First-principles data

MgYRu (Cmcm), (010) surface, 9.1 Å film by DFT (PBEsol) -> N(E) within ~0.2 eV of EF 1.052 states/eV per atom
rocksalt scandium phosphide (Fm3̄m, no. 225), (001) surface, film thickness 10.6 Å by r2SCAN meta-GGA -> N(E) within ~0.2 eV of EF 0.079 states/eV per atom
anti-CdI2-type dititanium oxide, (101̄0) surface, film thickness 10.2 Å by DFT (PBEsol) -> N(E) within ~0.2 eV of EF 1.199 states/eV per atom
HfVSe₄ (P2₁/c, no. 14), (001) surface, film thickness 11.9 Å by r2SCAN meta-GGA -> N(E) within ~0.2 eV of EF 0.384 states/eV per atom, spin polarization near the Fermi level 88.15 %, maximum local spin moment 1.639 μ_B
hcp Y (P63/mmc), (10-11) surface, 8.2 Å film by r2SCAN meta-GGA -> N(E) within ~0.2 eV of EF 2.107 states/eV per atom
ZrSnS₂Se₂ (Pm, no. 6), isolated sheet, 1L by optB88-vdW -> N(E) within ~0.2 eV of EF 0.186 states/eV per atom
ordered Hf₀.₅Zr₀.₅Si (Pmc2₁, no. 26), (010) surface, film thickness 15.7 Å by DFT (PBE) -> N(E) within ~0.2 eV of EF 0.567 states/eV per atom
CoNiAs2 (P-3m1), (11-20) surface, 3.6 Å film by optB86b-vdW -> N(E) within ~0.2 eV of EF 0.490 states/eV per atom
BaYAs (I4/mmm), (100) surface, 4.5 Å film by DFT (PBE) -> N(E) within ~0.2 eV of EF 1.832 states/eV per atom
ZrTiSi4 (F222), (110) surface, 4.3 Å film by DFT (PBE) -> N(E) within ~0.2 eV of EF 0.465 states/eV per atom
CaPd₂As₂ (I4/mmm, no. 139) by DFT-LDA -> N(E) within ~0.2 eV of EF 0.380 states/eV per atom
MgIn₃ (I4/mmm, no. 139), (100) surface, film thickness 6.9 Å by DFT (PBE) -> N(E) within ~0.2 eV of EF 0.571 states/eV per atom
LiBi (P4/mmm, no. 123), (110) surface, film thickness 7.1 Å by DFT-LDA -> N(E) within ~0.2 eV of EF 0.512 states/eV per atom
MoReSe₄ (Cm, no. 8), isolated sheet, 1L by DFT-LDA -> N(E) within ~0.2 eV of EF 0.437 states/eV per atom
TiRu2Al (P4/mmm) by DFT (PBE) -> N(E) within ~0.2 eV of EF 0.625 states/eV per atom, Fermi-surface average of vF 3.863 10⁵ m/s
Ti₂NbN₃ (I4/mmm, no. 139), (001) surface, film thickness 6.4 Å by DFT-LDA -> N(E) within ~0.2 eV of EF 0.370 states/eV per atom
IrRhNiAl₃ (P4mm, no. 99), (110) surface, film thickness 8.4 Å by DFT (PBE) -> N(E) within ~0.2 eV of EF 0.423 states/eV per atom
NbNiAl₂ (I4̄m2, no. 119), (100) surface, film thickness 3.8 Å by DFT (PBE) (remark: doubtful) -> N(E) within ~0.2 eV of EF 0.615 states/eV per atom
TiSnTaS₆ (R3, no. 146) by rev-vdW-DF2 -> N(E) within ~0.2 eV of EF 0.207 states/eV per atom
IrMn (P4/mmm, no. 123) by DFT (PBEsol) -> N(E) within ~0.2 eV of EF 0.960 states/eV per atom, Fermi-surface average of vF 4.957 10⁵ m/s, spin polarization near the Fermi level 12.79 %
AuZr₂ (I4/mmm, no. 139), (001) surface, film thickness 17.1 Å by DFT (PBE) -> N(E) within ~0.2 eV of EF 0.962 states/eV per atom
Fe2AsCl (P4mm), sheet, 3 layers by DFT-LDA -> N(E) within ~0.2 eV of EF 0.554 states/eV per atom, spin polarization near the Fermi level 14.89 %, maximum local spin moment 2.281 μ_B
CuZnAsBr (R3m, no. 160), isolated sheet, 1L by DFT (PBEsol) -> N(E) within ~0.2 eV of EF 0.244 states/eV per atom
iridium oxide, (100) slab, about 11 Å thick, with selenium in place of the outermost oxygen by DFT (PBE) -> N(E) within ~0.2 eV of EF 0.686 states/eV per atom
Ta₂CN (P3m1, no. 156), (112̄0) surface, film thickness 8.1 Å by DFT (PBEsol) -> N(E) within ~0.2 eV of EF 0.460 states/eV per atom
NiSi, (001) film, about 11 Å thick, with Pd for the outermost Ni by optB88-vdW -> N(E) within ~0.2 eV of EF 0.339 states/eV per atom
Ga2NP (P3m1) by r2SCAN meta-GGA -> N(E) within ~0.2 eV of EF 0.066 states/eV per atom
alpha-ZrSi (Pnma) by RPBE -> N(E) within ~0.2 eV of EF 0.255 states/eV per atom
Hf2Ta3C5 (Immm), (010) surface, 9.0 Å film by r2SCAN meta-GGA -> N(E) within ~0.2 eV of EF 0.209 states/eV per atom
B2 NiAl (Pm-3m), (110) surface, 4.0 Å film by DFT (PBEsol) -> N(E) within ~0.2 eV of EF 0.751 states/eV per atom
AuInSn2, (110) film, about 7 Å thick (on the ordered crystal's own axes), with Cu for the outermost In by DFT (PBE) (remark: doubtful) -> N(E) within ~0.2 eV of EF 0.558 states/eV per atom
B33 ZrNi (Cmcm), (001) surface, 4.1 Å film by DFT (PBE) -> N(E) within ~0.2 eV of EF 1.101 states/eV per atom